With binary-encounter-Bethe (BEB) theory on Hartree-Fock orbitals with an ωB97M-V threshold, we obtain for gaseous Si2H5(NiPr2) (name: (diisopropylamino)disilane) (remark: not checked against measurements) an incident electron energy at maximum ionization cross section of 72 eV.
Calculations on gaseous CH4 (name: methane) with binary-encounter-Bethe (BEB) theory on Hartree-Fock orbitals with an ωB97M-V threshold (remark: not checked against measurements) yield an incident electron energy at maximum ionization cross section of 73 eV.
Calculations on gaseous c-C4F7 (name: heptafluorocyclobutyl radical) with binary-encounter-Bethe (BEB) theory on Hartree-Fock orbitals with an ωB97M-V threshold (remark: not checked against measurements) yield an incident electron energy at maximum ionization cross section of 123 eV.
Calculations on gaseous CHF2 (name: difluoromethyl radical) with binary-encounter-Bethe (BEB) theory on Hartree-Fock orbitals with an ωB97M-V threshold (remark: not checked against measurements) yield an incident electron energy at maximum ionization cross section of 113 eV.
With binary-encounter-Bethe (BEB) theory on Hartree-Fock orbitals with an ωB97M-V threshold, we obtain for gaseous GeF4 (name: germanium tetrafluoride) (remark: not checked against measurements; its ionization threshold is unsure) an incident electron energy at maximum ionization cross section of 120 eV.
Calculations on gaseous CF2Cl (name: chlorodifluoromethyl radical) with binary-encounter-Bethe (BEB) theory on Hartree-Fock orbitals with an ωB97M-V threshold (remark: not checked against measurements) yield an incident electron energy at maximum ionization cross section of 97 eV.
With binary-encounter-Bethe (BEB) theory on Hartree-Fock orbitals with an ωB97M-V threshold, we obtain for gaseous H2 (name: hydrogen) (remark: not checked against measurements) an incident electron energy at maximum ionization cross section of 71 eV.
Calculations on gaseous Cl2O (name: dichlorine monoxide) with binary-encounter-Bethe (BEB) theory on Hartree-Fock orbitals with an ωB97M-V threshold (remark: not checked against measurements) yield an incident electron energy at maximum ionization cross section of 80 eV.